{"formula": "MoO₂Br(ads) → MoO₂(ads) + Br(ads) on the Mo(110) surface", "xc": "r²SCAN+rVV10//rev-vdW-DF2", "remark": "the same calculation in rev-vdW-DF2 missed its lab check; an earlier saddle may be higher", "activation barrier relative to the adsorbed reactant [eV]": 0.38}
{"formula": "single gas-phase pair of neutral Cd and Ba atoms", "case": "pair energy minus the sum of the isolated-atom energies, lowest state found", "xc": "scalar-relativistic CCSD(T)", "remark": "not checked against measurements; less sure, as one determinant describes the pair poorly", "E_int at R = 0.6 Å [eV]": 2017.2, "E_int at R = 3.25 Å [eV]": 0.333, "E_int at R = 3.5 Å [eV]": 0.133}
{"formula": "stumpflite (PtSb)", "case": "r²SCAN geometry", "xc": "LAK + Boltzmann transport with a constant mean free path", "remark": "the same calculation in r2SCAN missed its lab check", "single-band carrier concentration at 295 K from the absolute value of the mean R_H [×10²² cm⁻³]": 4.00, "μ_Hall/ℓ (T = 295 K, MFP ℓ in nm) [cm²/(V s)]": 1.37}
{"formula": "interstitial F in amorphous In2O3", "case": "at a site where it rests at charge -1 as a fluoride ion, with F bonded to In at 2.12 Å, In at 2.14 Å, Fermi level at the conduction band minimum, against ½F2", "xc": "HISS", "remark": "a learned potential made the glass; not checked against measurements; one site in one model; includes a lasting rearrangement of the glass", "formation energy of the defect in the -1 charge state [eV]": -3.23}
{"formula": "unsupported (101) nanosheet comprising 8 cationic layers of orthorhombic Pca21-Hf₀.₅Zr₀.₅O₂", "case": "polar axis c, Hf and Zr in alternate planes, in-plane lattice relaxed, with areas as cut, with 1 × (OH⁻ added on the positive face and H⁺ added on the negative face) per 37 Å² cell", "xc": "r²SCAN+rVV10", "remark": "not checked against measurements", "distance between cation planes 1 and 2, counting from the positively polarised side [Å]": 1.654, "distance between cation planes 2 and 3, counting from the positively polarised side [Å]": 1.844, "distance between cation planes 3 and 4, counting from the positively polarised side [Å]": 1.822, "distance between cation planes 4 and 5, counting from the positively polarised side [Å]": 1.850, "distance between cation planes 5 and 6, counting from the positively polarised side [Å]": 1.795, "distance between cation planes 6 and 7, counting from the positively polarised side [Å]": 1.929}
{"formula": "hydroxylated monoclinic HfO2(-111), with 2.3 terminal OH and 2.3 bridging OH per nm²", "case": "surface O atom (bonded to 3 Hf, and to B of the adsorbate; 1.0 Å below the adsorbate-free surface's top heavy atom) beside intact adsorbed BF3, coverage 0.76 per nm²", "xc": "r²SCAN ΔSCF on r²SCAN+rVV10 geometries", "remark": "its lab check passed, but had no case like this", "E_B(O 1s) (adsorbate-free surface E_vac = 0, calibrated to one experimental line) [eV]": 536.69, "O 1s binding energy shift relative to the substrate peak [eV]": 1.48, "O 1s XPS shift due to initial-state effects, measured from the substrate's own peak [eV]": 0.70, "final-state contribution to the O 1s core-level shift relative to the substrate peak [eV]": 0.78}
{"formula": "one Na atom on free-standing monolayer 1T-PtSe2 with one Pt vacancy", "xc": "rev-vdW-DF2 on r²SCAN+rVV10 geometries", "remark": "the same calculation in r2SCAN+rVV10 missed its lab check", "transition-state energy relative to the isolated atom, for passage through the sheet [eV]": -1.33, "ΔE_TS for passing through the sheet (ref. adatom on pristine sheet) [eV]": 0.16}
{"formula": "amorphous In-Zn mixed oxide with a molar In-to-Zn ratio of 1:3", "case": "O atom (neighbours Zn at 1.94 Å (which has 4 O), Zn at 2.01 Å (4 O), Zn at 2.03 Å (4 O), In at 2.06 Å (5 O)), defect-free cell from quench 3, reconstructed into a lower-energy geometry, 1 eV spectral smearing, energy scale anchored to the experimental peak of ZnO", "xc": "r²SCAN with a full core hole", "remark": "not checked against measurements; a learned potential made the glass", "oxygen K-edge photoabsorption cross section at peak 1 of 4 [Mb]": 0.76, "absolute height of the 2nd of 4 peaks in the oxygen K-edge absorption spectrum [Mb]": 0.93, "O K-edge NEXAFS cross section at the 3rd of 4 maxima [Mb]": 0.49, "σ_abs at the 4th of 4 O K-edge maxima [Mb]": 0.48}